Calculated properties

thermal atomic layer deposition of iridium on Ir(211) from Ir(MeCp)(chd) with N2H4 as the co-reactant, doses: 10 Pa for 2 s then 100 Pa for 10 s, with 5 s purges, chd: 1,3-cyclohexadiene by a mean-field microkinetic model on optB88-vdW//rev-vdW-DF2 (worse than guessing on published processes) (remark: this model missed its lab check; every site acts as a step edge in the model; the precursor already loosens a ligand as it lands; the model has no sink for the precursor's carbon, so any that stays limits growth; unlimited, CVD-like growth from an endless supply of gas, with solid C favoured) -> net Ir growth per cycle (200 °C) 1.5 atoms/nm²
Q³ α-cristobalite SiO2(101) surface (4.9 SiOH nm⁻²), band of the Si-O stretch of OH bonded to Hf and Si (one mode per cell) at the reacting site after the step Ge-O-H* + HfCl4 → Ge-O-HfCl3* + HCl (earlier: GeCl4 binds at O-H and loses Cl as HCl, then H2O replaces the grafted group's Cl with OH, releasing HCl (three times)), computational cell 1.6 nm² in area by rev-vdW-DF2 (remark: the product may have lower forms) -> mean length of the stretching bonds 1.707 Å
H-passivated Si(111), reaction GaCH3(g) + H* → GaH(CH3)* (insertion in a surface bond) at a surface Si atom, slab model with a 1.15 nm² lateral cell by transition-state theory on HSE06-D3(BJ)//r2SCAN+rVV10 (remark: not checked against measurements) -> log10 of the rate of crossing the barrier in s⁻¹ (from the gas at 1 Torr, per free site, 400 °C) 0.2, log10 of the rate of crossing the barrier in s⁻¹ (from the gas at 1 Torr, per free site, 600 °C) 0.7, log10 of the rate of crossing the barrier in s⁻¹ (from the gas at 1 Torr, per free site, 800 °C) 1.0, log10 of the rate of crossing the barrier in s⁻¹ (from the gas at 1 Torr, per free site, 1000 °C) 1.2, log10 of the rate constant of crossing the barrier in s⁻¹ (from the adsorbed state, 400 °C) 7.6, log10 of the rate constant of crossing the barrier in s⁻¹ (from the adsorbed state, 600 °C) 8.6
Ni (space group Fm-3m), close-packed step with a triangular microfacet (type B) between (111) terraces, not reconstructed, height of one monolayer by LDA on rescaled PBEsol geometries (remark: not checked against measurements; fitted to a few narrow terraces) -> step-step repulsion coefficient A (in an energy per length of A/w² for terraces of width w) 127 meV Å